[vdW-DF3-opt2] SrCa2N2 (space group P-3m1, trigonal): bulk elastic modulus = 69 GPa
[LDA] Pb3O4 (space group P21/c): bulk elastic modulus = 31 GPa
[Stillinger-Weber (force field)] Hg3ZnSTe3 (space group R3m): bulk elastic modulus = 49 GPa
[PET-OMat-S (machine-learned potential)] YInPb2O7 (space group Imma, orthorhombic): bulk elastic modulus = 133 GPa
[PBEsol] scandium antimonide (space group P6_3/mmc, hexagonal), starting prototype: NiAs: bulk elastic modulus = 71 GPa; vs observed: ScSb (Fm-3m): bulk modulus 58 GPa
[EAM (force field)] Fe5Cu3 (space group R-3m, rhombohedral): bulk elastic modulus = 126 GPa
[HSE06] Y2AuZn3 (space group P4mm, tetragonal): bulk elastic modulus = 69 GPa
[LDA] CsScSSe (space group R3m, rhombohedral): bulk elastic modulus = 53 GPa